Computed values

Formula  Space group  Case  Functional  Remark  Result
ordered Zr0.5Ti0.5CoBi  P-4m2, No. 115  -  LDA  -  ΔE_f -0.39 eV atom⁻¹
VTiSi2  Cmmm, No. 65  +1.5% uniaxial strain along [001]  MS2  -  electronic density of states near the Fermi level (within about 0.2 eV) 0.612 states/eV per atom; strain energy E_s 1.920 meV per atom; tension-positive uniaxial stress 2.666 GPa
NiO  -  two-dimensional structure  r2SCAN  -  net magnetic moment μ 0.70 μB/atom
Ba2MnTeO6  I4/mmm, No. 139  -  PBE+U  -  calculated lowest unoccupied minus highest occupied band energy on the Brillouin-zone sampling grid (can exceed the band gap, 0 if smaller than 0.1 eV) 1.12 eV
ScPb2TaO6  Amm2, No. 38  -  PBEsol  -  calculated minimum vertical band gap 2.829 eV
TaVO4  Cmmm  +0.8% biaxial strain in the (001) plane  PBE  -  DOS at the Fermi level 0.431 states/eV per atom; spin polarization near E_F 94.25 %; largest local magnetic moment (spin contribution) 1.755 μB; strain energy E_s 1.308 meV per atom; mean in-plane normal stress in the tension-positive convention 2.803 GPa
ZrSn4S10  P-3m1, No. 164  -  PET-OMat-S+D3(BJ) (machine-learned potential)  -  wavenumber of the lowest-lying optical phonon at the Brillouin zone centre (negative if imaginary) 17.01 1/cm
Li3LaBi2  P-3m1, No. 164  +2% biaxial strain in the (0001) plane, other dimensions held  PBEsol  -  wavenumber of the lowest-lying optical phonon at the Brillouin zone centre (negative if imaginary) 61.61 1/cm
ordered W0.5Mo0.5O2  P2_1/c, No. 14  -  PBE  -  mean atomic volume 11.2 Å3/atom
MoO3  -  sheet, -1.5% biaxial strain in its plane  PBEsol  doubtful  calculated band gap 1.38 eV
NbTeSe  -  two-dimensional structure  WC  -  electronic density of states near the Fermi level (within about 0.2 eV) 1.035 states/eV per atom
SnPtS2Se2  -  sheet  PBEsol  doubtful  electron affinity 4.57 eV
ordered InSe0.5S0.5  P-6m2, No. 187  -  LDA  doubtful: the gap is so narrow that the bands may be inverted  effective mass of electrons 0.06 mₑ
NbPtS2Se2  P2/m, No. 10  -  PBE+D3(BJ)  -  ΔE_f -0.54 eV atom⁻¹
ordered Si0.5Sn0.5  I-4m2, No. 119  at 1.5 GPa  PBEsol  -  electronic density of states near the Fermi level (within about 0.2 eV) 0.391 states/eV per atom; Fermi velocity averaged over the Fermi surface 12.69 10⁵ m/s
Zr2TiSiO8  I-4m2, No. 119  -  MACE-MPA-0 (machine-learned potential)  -  mean atomic volume 12.1 Å3/atom